First-principles data

Task: estimate the DFT-r2SCAN result for cubic perovskite HfO3Sr.
Answer: electron effective mass 0.51 m_e

Q: What does DFT-r2SCAN give for RbCrUO6(OH)·H2O [P21/c]?
A: The electron effective mass is 7.30 m_e.

Task: estimate the r2SCAN+rVV10 result for I2Mg2Te [R-3m, no. 166].
Answer: electron effective mass 0.38 m_e

Task: estimate the r2SCAN+rVV10 result for Ba4SeTe3 [Pmmm, no. 47].
Answer: electron effective mass 0.40 m_e

Q: What does DFT-r2SCAN give for GaInO7Zn4 [P63/mmc, no. 194]?
A: The electron effective mass is 0.23 m_e.

Task: estimate the r2SCAN+rVV10 result for Br3RbSr [R-3, no. 148].
Answer: electron effective mass 0.40 m_e

Q: What does r2SCAN+rVV10 give for C11H14ClN3O [P21]?
A: The electron effective mass is 2.00 m_e.

Q: What does r2SCAN+rVV10 give for CaSn3Te4 [I4/mmm]?
A: The electron effective mass is 0.16 m_e.